Simulation summary

- Sn3GeSi8 (Cm), +2% uniaxial strain along [010]: DFT-PBEsol theoretical band gap Eg 0.00 eV
- WMoS3Se (P3m1), +0.8% biaxial strain in the (0001) plane: PBEsol0 theoretical band gap Eg 1.65 eV